Within r²SCAN+SOC, a Mg2Pd(100) slab (#140) (slab thickness = 9.5 Å) is found to have a work function Φ of 3.38 eV.
Within r²SCAN+SOC, the (100) surface of Nb4SiBi2 (I4/mcm) (10.5 Å film) is found to have a work function Φ of 4.21 eV.
Neutral S on the Sb site (3-fold site) in a sheet of Sb2AsS2 (30 atoms per supercell) was studied in r2SCAN meta-GGA, where its work function Φ equals 4.94 eV.
a CaMgLa2(110) slab (#123) (slab thickness = 8.5 Å) was studied in MVS, where its work function Φ equals 2.85 eV.
Within r2SCAN meta-GGA, a CrPd2Au6(010) slab (#12) (slab thickness = 7.9 Å) (remark: not the ground state) is found to have a work function Φ of 4.89 eV.
a Ru5RhPt2(11-20) slab (#156) (slab thickness = 6.8 Å) was studied in r²SCAN+SOC, where its work function Φ equals 4.64 eV.
The neutral Se vacancy in a sheet of Sn3S4Se2 (36 atoms per supercell) was studied in HSE06 hybrid DFT (remark: doubtful), where its work function Φ equals 4.94 eV.
Within r2SCAN meta-GGA, a NbPtSi(110) slab (#62) (slab thickness = 8.2 Å) is found to have a work function Φ of 4.35 eV.
Within HISS, an Y5Bi4Se(100) slab (#87) (slab thickness = 9.7 Å) is found to have a work function Φ of 3.42 eV.
a TaNi2Al5(100) slab (#139) (slab thickness = 7.9 Å) was studied in SG4, where its work function Φ equals 4.38 eV.
Within SG4, a NbRuNiAl(110) slab (#216) (slab thickness = 8.6 Å) is found to have a work function Φ of 4.36 eV.
a Cr5MnRh6(010) slab (#65) (slab thickness = 11.3 Å) was studied in DFT (PBEsol) (remark: not the ground state; doubtful), where its work function Φ equals 4.79 eV.
Within r2SCAN meta-GGA, a Fe5Sn(10-10) slab (#164) (slab thickness = 3.5 Å) is found to have a work function Φ of 3.70 eV.
An isolated sheet of HfZr2NbS8 (#12) (layer count 1) was studied in DFT-LDA, where its work function Φ equals 5.75 eV.
a Zr6CuTe2(10-10) slab (#189) (slab thickness = 6.6 Å) was studied in optPBE-vdW, where its work function Φ equals 3.74 eV.
A thin film exposing the (110) face of Ir5CoAl4 (approx. thickness 8 Å, Rh instead of the outermost Co) was studied in r2SCAN meta-GGA, where its work function Φ equals 5.05 eV.